First-principles data

Sc5IrCu4 (space group P4/mmm, tetragonal) / r²SCAN (remark: metallic, and in good metals electrons carry most of the heat) / Pugh's ratio B/G 2.21 / longitudinal wave speed c_L 5.12 km s⁻¹ / transverse speed of sound 2.72 km s⁻¹ / Debye sound velocity v_D 3.04 km s⁻¹ / Debye temperature 353 K / κ_ph,min 0.89 W/mK
CsClO4 (space group Pnma) / r²SCAN / average Bader volume of Cs 36.1 Å³ / average Bader volume of Cl 5.5 Å³ / average Bader volume of O 17.9 Å³
Zr6MnRu5 (space group Immm, orthorhombic), Mössbauer hyperfine parameters of 99Ru / r²SCAN / mean isomer shift δ with respect to metallic ruthenium -0.02 mm/s
HfPd2Bi (space group P4/mmm, tetragonal) / r²SCAN / reflectance trough wavelength 470 nm / reflectivity at the dip wavelength 47 %
LaRh2Cu2B (space group Cmm2, orthorhombic) / r²SCAN / average Bader charge of La 1.51 e / average Bader charge of Rh -0.58 e / average Bader charge of Cu -0.13 e / average Bader charge of B -0.09 e
TiNiPtGa (space group I-4m2) / r²SCAN / interband ε_2 averaged over 800–2500 nm 35
Pt3Ga2Sn (space group P21/m, monoclinic) / r²SCAN / ω_p 5.11 eV / root-mean-square Fermi velocity 8.40 ×10⁵ m/s / figure of merit ρ_0λ 16.5 ×10⁻¹⁶ Ω m² / minimum unscreened plasma frequency 3.62 eV / maximum plasma energy ħω_p 6.74 eV / ρ × λ (best axis) 9.77 ×10⁻¹⁶ Ω m²
PbAl2O4 (space group Ama2, orthorhombic) / r²SCAN / average Bader charge of Pb 1.41 e / average Bader charge of Al 2.56 e / average Bader charge of O -1.63 e
Sc5ZrZn6 (space group Cmmm, orthorhombic) / r²SCAN / elastic stiffness constant C44 73.8 GPa / elastic stiffness constant C55 75.7 GPa / elastic stiffness constant C66 20.9 GPa
CaFeSi (space group P4/nmm, tetragonal) / r²SCAN / principal EFG component V_zz at the Si site 0.90 ×10²¹ V/m² / Si quadrupolar asymmetry parameter η_Q 0.59
MgSnTeO6 (space group P-31c, trigonal) / r²SCAN / Sn 5s electron count per atom (filled states) 0.6 / DOS-weighted average of E − E_VBM over occupied Sn 5s states -6.84 eV / Sn 5p electron count per atom (filled states) 0.9 / DOS-weighted average of E − E_VBM over occupied Sn 5p states -4.36 eV / Te 5s electron count per atom (filled states) 0.7 / DOS-weighted average of E − E_VBM over occupied Te 5s states -9.54 eV
KBaPuO4 (space group I4mm, tetragonal) / r2SCAN+U / distance to the convex hull 0.0 meV/atom / ρ_calc 6.40 g/cm3
VMnAs2 (space group Pmc21, orthorhombic) / r²SCAN / largest spin magnetic moment in an atom-centered sphere 3.53 μB / total energy of the lowest non-AM ordering minus that of the lowest AM ordering -55 meV per magnetic atom
NbFeRhZn (space group F-43m) / r²SCAN / total magnetic moment per atom 0.00 Bohr magnetons per atom
FeRhIrGa (space group F-43m, cubic) / r²SCAN / Ga 4s electron count per atom (filled states) 1.2 / Ga 4s-band center vs. E_F (occupied states) -8.30 eV / Ga 4p electron count per atom (filled states) 2.4 / Ga 4p-band center vs. E_F (occupied states) -4.89 eV
Eu2Co12P7 (space group P-6, hexagonal) / r²SCAN / volume 12.1 A^3/atom
C10H17NO3S (space group P-1, triclinic) / r2SCAN+rVV10 / average Bader volume of C 10.0 Å³ / average Bader volume of H 5.7 Å³ / average Bader volume of O 17.0 Å³ / average Bader volume of N 12.8 Å³ / average Bader volume of S 5.0 Å³
Cm4TiO4Se4 (space group C2/m) / r²SCAN / b-axis electron effective mass 0.26 mₑ / electron m* at 13° relative to the a axis 4.9 mₑ / electron effective mass in a direction tilted 13 degrees from the perpendicular to the ab plane 45 mₑ
Y5Al2Ge (space group I4/mcm) / r²SCAN / ω_p 1.85 eV / root-mean-square Fermi velocity 2.21 ×10⁵ m/s / figure of merit ρ_0λ 34.5 ×10⁻¹⁶ Ω m² / minimum unscreened plasma frequency 1.56 eV / maximum plasma energy ħω_p 1.97 eV / ρ × λ (best axis) 30.3 ×10⁻¹⁶ Ω m²
Sr2(CN2)Cl2 (space group C2/m, monoclinic) / r²SCAN / bandgap pressure coefficient α_P 91.8 meV/GPa / computed hydrostatic deformation potential of the gap (dE_g/dlnV) -4.14 eV / K 45.1 GPa
CaLaMg4Pt2 (space group Amm2) / r²SCAN / ε″ (interband, 3 eV) 9.0 / ε″ (interband, 5 eV) 4.1
NpP2S6 (space group P42/m, tetragonal) / r2SCAN+rVV10 shifted to the HSE06 gap / ordinary refractive index at 589 nm 2.60 / refractive index n_c at 589 nm 2.92
Sc4RuPt3 (space group I4/mmm, tetragonal) / r²SCAN / unscreened Drude ħω_p 5.20 eV / minimum Drude plasma frequency over polarization directions 4.62 eV / first (lowest) plasmon energy 12.05 eV / plasmonic figure of merit −ε′/ε″ at 633 nm 0.47 / solar absorptance at zero transmittance 38 % / daylight transmittance of a 10 nm film 41 %
AuCu3-type YbSn3 / r²SCAN / elastic stiffness constant C11 85.5 GPa / elastic stiffness constant C12 40.1 GPa / elastic stiffness constant C44 30.9 GPa
Sr2ZrPt4Sn3 (space group P-4m2, tetragonal) / r²SCAN / distance between the nearest platinum and tin atoms 2.64 Å / distance between the nearest zirconium and platinum atoms 2.73 Å / distance between the nearest strontium and platinum atoms 3.46 Å
ordered Y3PTe1.5S0.5 (space group C2/m, monoclinic) / r2SCAN+rVV10 / ω_p 3.34 eV / root-mean-square Fermi velocity 5.44 ×10⁵ m/s / figure of merit ρ_0λ 25.2 ×10⁻¹⁶ Ω m² / minimum unscreened plasma frequency 2.30 eV / maximum plasma energy ħω_p 3.80 eV / ρ × λ (best axis) 20.2 ×10⁻¹⁶ Ω m²
VWRh6 (space group P4/mmm, tetragonal) / r²SCAN / reflectance at 450 nm 73 % / reflectance at 550 nm 73 % / reflectance at 633 nm 69 % / reflectance at 650 nm 68 %
Li2AgBr2Cl (space group Cmc21, orthorhombic) / HSE / computed band gap E_g 4.61 eV
ordered Zr0.5Ti0.5S3 (space group Pm, monoclinic) / r2SCAN+rVV10 / volume 19.8 A^3/atom
NH4CdCl3 (space group Pnma, orthorhombic) / r²SCAN / r2SCAN band gap without spin-orbit coupling 4.35 eV
Ca3Zn6Sn5 (space group Pmmn, orthorhombic) / r²SCAN / formation energy -0.33 eV/atom
ThCr2Si2-type PrCo2Si2 (space group I4/mmm) / r²SCAN / reflectance at 450 nm 38 % / reflectance at 550 nm 41 % / reflectance at 633 nm 42 % / reflectance at 650 nm 42 %